Calculated properties

| Crystal | Symmetry | System | Functional | Luminescence band width at 300 K for capture of an electron by the defect with charge +1 [eV] |
|---|---|---|---|---|
| Bi$_2$WO$_4$(TeO$_3$)$_2$ | C2/c | Er$_{Bi}$ | r²SCAN+rVV10 with HSE06 band edges | 0.67 |
| CdZn$_3$Se$_4$ | P$\bar{4}$m2 | Se$_{Zn}$, Wyckoff position 1d (0, 0, 0.5) | r²SCAN+rVV10 with HSE06 band edges | 0.36 |